When O_i near the a-HfO2/a-InGaZn4O7 interface (0.3 Å from interface 2 on the amorphous HfO2 side, 1 O neighbours at q = +2, 1 Hf, 1 In and 1 Zn neighbours at q = -2) is calculated with HSE06 (remark: one site in one model; the glass itself may hold the carrier; includes a wider rearrangement of the stack; not converged with the cell's size; its depth differs with its charge; this method missed its lab check; includes rebonding), the vertical trap level E_T − E_V(a-InGaZn4O7) for charge +2 → +1 is 2.84 eV, the Franck-Condon relaxation energy in charge state +1 after the vertical transition from +2 is 2.14 eV and the total mass-weighted displacement, +2/+1 is 16.9 amu^½ Å.